| Compound | Symmetry | Case | Functional | Result |
|---|---|---|---|---|
| AgCl6K2Sb | Fm-3m, #225 | - | HSE06@PBE | theoretical band gap 2.10 eV |
| CdNiSb4 | P21/c, #14 | - | SevenNet-l3i5 (machine-learned potential) | volume 25.0 Å³ per atom |
| AsIn3P2 | Cm, #8 | - | DFT-PBEsol | mean distance from In to its 4 nearest neighbours 2.571 Å |
| barium yttrium niobate (Ba2YNbO6) | Fm-3m, #225 | (1 1 0) facet, 12.0 Å film | SevenNet-0 (machine-learned potential) | surface energy 1.10 J/m² |